Simulation summary

When an In atom (bonded to 6 O at 2.13 to 2.45 Å) in amorphous In-Ga-O with In:Ga = 3:1 (melt-quench model no. 2, without defects) is calculated with r2SCAN with semicore states (remark: such values missed their lab check, which had only other elements; a learned potential made the glass), the ¹¹⁵In NQCC (C_Q) is -114 MHz.
We ran LAK on r2SCAN geometries on an In atom (bonded to 6 O; to 5 O without the defect; 2.83 Å from the defect) at interstitial H (charge -1; as a hydroxyl; nearest metals In at 2.7 Å, In at 2.8 Å, In at 2.8 Å, Ga at 2.8 Å and Ga at 2.9 Å) in amorphous InGaZnO4 of low density (4.75 g/cm³) (remark: such values missed their lab check, which had only other elements; a learned potential made the glass; it may ionize in a larger cell; metals trap two of the electrons, and in HSE06 such forms are almost never as stable as charge +1; includes a lasting rearrangement of the glass) and found that its ¹¹⁵In NQCC (C_Q) is 271 MHz.